{"compound": "Ba3Lu4O9 (barium lutetium oxide)", "space_group": "R3", "method": "r²SCAN, quasi-harmonic to first order", "mean linear thermal expansion coefficient at 300 K from r2SCAN [ppm/K]": 9.6, "linear thermal expansivity α averaged from 300 K to 1000 K using the r2SCAN meta-GGA [ppm/K]": 10.5, "thermodynamic Gruneisen parameter γth at T = 300 K from the r2SCAN meta-GGA": 1.55, "(∂P/∂T)_V at 300 K (r2SCAN) [MPa/K]": 3.39}
{"compound": "LiNb4S8", "space_group": "R3m", "method": "r²SCAN, quasi-harmonic to first order", "mean linear thermal expansion coefficient at 300 K from r2SCAN [ppm/K]": 15.4, "linear thermal expansivity α averaged from 300 K to 1000 K using the r2SCAN meta-GGA [ppm/K]": 16.7, "thermodynamic Gruneisen parameter γth at T = 300 K from the r2SCAN meta-GGA": 0.70}
{"compound": "filled skutterudite ThFe4P12", "method": "r²SCAN, quasi-harmonic to first order", "mean linear thermal expansion coefficient at 300 K from r2SCAN [ppm/K]": 7.0, "linear thermal expansivity α averaged from 300 K to 1000 K using the r2SCAN meta-GGA [ppm/K]": 8.0, "thermodynamic Gruneisen parameter γth at T = 300 K from the r2SCAN meta-GGA": 1.43, "(∂P/∂T)_V at 300 K (r2SCAN) [MPa/K]": 3.50}
{"compound": "Cs2ZnPdF6 (cesium zinc palladium fluoride)", "space_group": "Fm-3m", "method": "r²SCAN+rVV10, quasi-harmonic to first order", "mean linear thermal expansion coefficient at 300 K from r2SCAN [ppm/K]": 16.4, "linear thermal expansivity α averaged from 300 K to 1000 K using the r2SCAN meta-GGA [ppm/K]": 17.6, "thermodynamic Gruneisen parameter γth at T = 300 K from the r2SCAN meta-GGA": 1.59}
{"compound": "sodium hydroxide", "space_group": "Pbcm", "method": "r²SCAN+rVV10, quasi-harmonic to first order", "mean linear thermal expansion coefficient at 300 K from r2SCAN [ppm/K]": 39.3, "thermodynamic Gruneisen parameter γth at T = 300 K from the r2SCAN meta-GGA": 1.62}
{"compound": "double perovskite Cs2NaScF6", "method": "r²SCAN, quasi-harmonic to first order", "mean linear thermal expansion coefficient at 300 K from r2SCAN [ppm/K]": 30.1, "thermodynamic Gruneisen parameter γth at T = 300 K from the r2SCAN meta-GGA": 1.63}